Computed values

| Compound | Space group | System | Theory | Remark | Result |
|---|---|---|---|---|---|
| reaction of NH₂OH, via its O atom, with the WO₃ cluster model WO₂(OH)-OWO₂OH that breaks the W–O bond in aqueous solution | - | extra explicit waters: 3, etchant: 1 M, path: new group binds to the metal first | PBE0-D3(BJ)/SMD//B3LYP-D4 | this method missed its lab check; includes the metal's uptake of water; the metal may hold too few waters; forms with a further bridge, which can be much lower, were left out | Gibbs free energy of association of the separated reactants into the reactant complex at 25 °C -56.6 kJ/mol; Gibbs free energy difference ΔG at 25 °C of transition state 1 (W-O formation accompanied by H transfer) with respect to the sum of the isolated reactants -27.7 kJ/mol; free energy at 25 °C of the intermediate with the bond unbroken and a new non-aqua ligand on the metal centre, relative to the isolated reactants -54.5 kJ/mol; Gibbs free energy change ΔG on going from the separated reactants to the second TS (W–O scission) at 25 °C -17.1 kJ/mol; Gibbs energy ΔG of the post-reactive complex relative to the reactants at infinite separation (25 °C) -24.4 kJ/mol |
| indium phosphide | No. 216 | H interstitial at the (111) coherent twin boundary, rotational twin, q = +1, referenced to its lowest-energy bulk site on the polar fault's low-energy side | r2SCAN (VASP) | not checked against measurements; a relaxation didn't converge; uncertain by about 0.005 eV from the potential step across the fault | site energy at 0.2 Å from the fault center toward the cation face, next to 1 P -0.014 eV; site energy at 1.6 Å from the fault center toward the cation face, next to 1 P 0.015 eV; site energy E_site for a position adjacent to 1 P and offset 1.8 Å from the middle of the fault toward the anion-polar face 0.013 eV; site energy E_site for a position adjacent to 1 P and offset 2.7 Å from the middle of the fault toward the anion-polar face 0.261 eV; site energy E_site for a position adjacent to 1 P and offset 3.2 Å from the middle of the fault toward the anion-polar face 0.028 eV; site energy at 3.6 Å from the fault center toward the cation face, next to 1 P -0.033 eV |
| amorphous InGaZnO₄ (a-InGaZnO₄) | - | Zn atom (bonded to 4 O; 3.67 Å from the defect) at an O vacancy holding one H (charge -1; as H on metal; the missing O was bonded to 2 Ga and 1 Zn; nearest metals Ga at 1.5 Å, Ga at 1.5 Å, Zn at 2.0 Å, Zn at 3.8 Å and In at 3.8 Å) | r2SCAN | such values missed their lab check; a learned potential made the glass; metals trap two of the electrons, and in HSE06 such forms are almost never as stable as charge +1 | ⁶⁷Zn quadrupolar coupling constant C_Q 30.3 MHz; ηQ 0.69 |
| indium gallium oxide (amorphous, 1 In per 5 Ga) | - | O atom (bonded to 1 In and 3 Ga at 1.89 to 2.46 Å), quenched sample no. 4, free of defects | LAK on r2SCAN geometries | such values missed their lab check; a learned potential made the glass | C_Q (e²qQ/h) of ¹⁷O -2.03 MHz |
| an extra Zr atom in amorphous W2C | - | relaxed from the largest voids, mean over sites | PBEsol on r2SCAN geometries | the same calculation in r2SCAN missed its lab check; a learned potential made the glass; a lower path may be missing; an estimate, as the glass settled further at some sites; other atoms move most in some hops; single hops understate the barrier to diffusion | dissolution energy at the saddle point of the lowest-barrier hop, relative to bulk Zr 2.73 eV |
| non-crystalline La₂Hf₂O₇ | - | reaction La-O + HF → La-F + H-O of one molecule with one La-O bond, bond length 2.58 Å (representative site), attacked La bonded to 9 O, leaving O bonded to 2 Hf and 2 La, angles to the bond 92°, 98° and 140°, prior to molecule arrival | r2SCAN+rVV10 | a learned potential made the glass | partial charge of the attacked lanthanum from Bader analysis 2.21 e; Bader charge of the leaving oxygen -1.34 e |
| β-Ga2O3 (C2/m) with Ti on 1.67% of the Ga sites (6.3×10²⁰ cm⁻³) | - | periodic array of neutral dopants, site beside 6 O, at the undoped r2SCAN lattice, no spin-orbit coupling | LAK on r2SCAN geometries | not checked against measurements; dopant states pin the Fermi level, so the carrier count is an estimate | Fermi level position with respect to the conduction band edge (EF − Ec) 0.161 eV |
| amorphous In₂O₃ (a-In₂O₃) | - | O atom (bonded to 4 In; 2.75 Å from the defect) at an O vacancy with one H 2.5 Å away (charge -1; as H on metal; the missing O was bonded to 3 In; the metals nearest to the vacant site are In at 1.7 Å, In at 2.0 Å, In at 2.5 Å, In at 3.3 Å and In at 4.0 Å) | HSE06 on r2SCAN geometries | such values missed their lab check; a learned potential made the glass; it may ionize in a larger cell; metals trap two of the electrons, and in HSE06 such forms are almost never as stable as charge +1; the sign means little, as η is near 1 | C_Q (e²qQ/h) of ¹⁷O -4.13 MHz |